Calculated properties

| Compound | Symmetry | Functional | Average effective mass of holes [m_0] |
|---|---|---|---|
| SnP₂Se₃S₃ | R3 | r²SCAN+rVV10, averaged at 300 K | 0.85 |
| GeSi₂As₃ | Cmc2₁ | r²SCAN+rVV10, without spin-orbit coupling, averaged at 300 K, over all directions | 0.27 |